With PBEsol, we obtain for La2Zn6Pb3Si (P-6m2, hexagonal) a volume of 22 Å³ per atom.
With PBEsol, we obtain for FeNiB (Fmmm, orthorhombic) a volume of 9 Å³ per atom.
Calculations on ZrSnS2Se2 (Pm) with PBE+D3(BJ) yield a volume of 24 Å³ per atom.
With r2SCAN, we obtain for Cu3AgO2 (R-3m, rhombohedral) a volume of 14 Å³ per atom.